Computed values

| crystal | space group | case | functional | remark | ΔEf [eV] | expt. |
|---|---|---|---|---|---|---|
| Sn3S2Se | P-3m1 | Se(i)⁰ defect, 24 atoms per supercell, pure elements as reference | DFT (LDA) | doubtful | 3.14 | - |
| Al3Cu | P4/mmm | V(Al)⁰ defect (next to 8 Al and 4 Cu), in the copper-rich limit, using a cell of 32 atoms | optB86b-vdW | doubtful: it includes the strain energy of another functional's geometry | 0.98 | - |
| Hf2SnSiO8 | Imm2 | V(O)⁰ defect (site 4 of 4), 24 atoms per supercell, pure elements as reference | DFT-PBE | doubtful: it includes the strain energy of another functional's geometry | 3.85 | - |
| SnZrS4 | Imma | V(S)⁰ defect (next to 1 Sn and 2 Zr), 24 atoms per supercell, pure elements as reference | MS2 | doubtful: it includes the strain energy of another functional's geometry | 2.27 | - |
| SnZn2GeO6 | R3 | V(Ge)⁰ defect, 40 atoms per supercell, pure elements as reference | DFT (LDA) | - | 10.49 | - |
| Ga6N5P | P3m1 | Li(i)⁰ defect, 36 atoms per supercell, pure elements as reference | PET-OMat-S (machine-learned potential) | - | 0.63 | - |
| MoWNb2Se8 | Pmm2 | W(i)⁰ defect, 24 atoms per supercell, pure elements as reference | revTPSS | doubtful: it includes the strain energy of another functional's geometry | 2.06 | - |
| Al2GaScN4 | Cm | Sc(i)⁰ defect, 32 atoms per supercell, pure elements as reference | DFT-PBEsol | - | 3.99 | - |
| SnSi2Ge3 | P3m1 | neutral Si vacancy (site 2 of 2), 24-atom cell, from the pure elements | SevenNet-0 (machine-learned potential) | - | 1.25 | - |
| Al2PSb | P-4m2 | Al(Sb)⁰ defect, 32 atoms per supercell, pure elements as reference | MACE-MPA-0+D3(BJ) (machine-learned potential) | - | 1.58 | - |
| In2Pt | Fm-3m | Pt(In)⁰ defect, in the indium-rich limit, using a cell of 24 atoms | MACE-MPA-0 (machine-learned potential) | - | 2.39 | - |
| MoWSi4 | P2_1/m | V(Si)⁰ defect (next to 3 Mo, 5 Si and 2 W), 24 atoms per supercell, pure elements as reference | DFT-r2SCAN | - | 2.99 | - |
| Ni2CoSi6 | P-3m1 | Ni(Si)⁰ defect (next to 1 Co and 3 Ni), 36 atoms per supercell, pure elements as reference | SevenNet-0 (machine-learned potential) | - | -0.62 | - |
| filled skutterudite Fe4LaP12 | - | V(Fe)⁰ defect, 34 atoms per supercell, pure elements as reference | DFT-r2SCAN | doubtful: it includes the strain energy of another functional's geometry | 3.74 | - |
| zinc-blende GaP | F-43m | Ga(i)⁰ defect, in the gallium-rich limit, using a cell of 32 atoms | MS2 | doubtful: it includes the strain energy of another functional's geometry | 4.46 | - |
| Ti3ZrN4 | Pm-3m | Ti(Zr)⁰ defect, 32 atoms per supercell, pure elements as reference | DFT-r2SCAN | - | -0.45 | - |
| Al2Zr5C3 | R-3m | Al(Zr)⁰ defect (site 2 of 3), 30 atoms per supercell, pure elements as reference | PET-OMat-S (machine-learned potential) | - | 1.98 | - |
| AuNa2KO2 | Pnnm | V(O)⁰ defect, 24 atoms per supercell, pure elements as reference | DFT-r2SCAN | doubtful: it includes the strain energy of another functional's geometry | 3.65 | - |
| MgNSe3 | - | V(Mg)⁰ defect in a sheet, 30 atoms per supercell, pure elements as reference | DFT-PBEsol | - | 3.14 | - |
| GaIn2PAs2 | P3m1 | Ga(As)⁰ defect (next to 3 Ga and 1 In), 24 atoms per supercell, pure elements as reference | PBE+D3(BJ) | doubtful: it includes the strain energy of another functional's geometry | 1.60 | - |
| Al3InO6 | R3 | V(Al)⁰ defect (site 1 of 3), 40 atoms per supercell, pure elements as reference | DFT-PBE | - | 11.33 | - |
| SnPbPt10Si2 | Pmmm | V(Pt)⁰ defect (site 4 of 4), 28 atoms per supercell, pure elements as reference | SevenNet-0 (machine-learned potential) | - | 0.70 | - |
| Ti3Zr2N5 | C2/m | V(N)⁰ defect (next to 2 Ti and 4 Zr), 30 atoms per supercell, pure elements as reference | PET-MAD-S 1.6 (machine-learned potential) | - | 2.84 | - |
| Ge | P-3m1 | Ge(i)⁰ defect, in-plane strain: +1.5% biaxial, plane: (0001), cell size: 36 atoms, μi = μi(pure element) | DFT-PBE | doubtful: it includes the strain energy of another functional's geometry | 2.54 | - |
| Ti2Zr2CN3 | R3m | V(N)⁰ defect (site 2 of 3), 32 atoms per supercell, pure elements as reference | DFT-r2SCAN | - | 3.35 | - |
| AlGa2P3 | I-4m2 | O(i)⁰ defect, 30 atoms per supercell, pure elements as reference | vdW-DF-C09 | doubtful: it includes the strain energy of another functional's geometry | -1.70 | - |
| Ru2ZnGe | P4/mmm | neutral Zn vacancy, 32-atom cell, from the pure elements | SevenNet-l3i5 (machine-learned potential) | - | 2.32 | - |
| B4 ZnO | - | V(Zn)⁰ defect, in the zinc-rich limit, using a cell of 36 atoms | AM05 | doubtful: it includes the strain energy of another functional's geometry | 5.79 | - |
| TiZrHfN3 | P3m1 | N(i)⁰ defect, in-plane strain: +1.5% biaxial, plane: (0001), cell size: 24 atoms, μi = μi(pure element) | PET-OMAD-S (machine-learned potential) | - | 3.39 | - |
| HfO2 | Pbca | V(Hf)⁰ defect, in the oxygen-rich limit, using a cell of 24 atoms | DFT-r2SCAN | doubtful: it includes the strain energy of another functional's geometry | 6.44 | - |
| Cr | Im-3m | neutral Cr vacancy, 32-atom cell, from the pure elements | DFT-r2SCAN | - | 3.17 | Cr (bcc, Im-3m): vacancy formation energy = 2.1 eV |
| cuprite Cu2O | - | V(Cu)⁰ defect, in the copper-rich limit, using a cell of 24 atoms | DFT-PBEsol | - | 0.45 | - |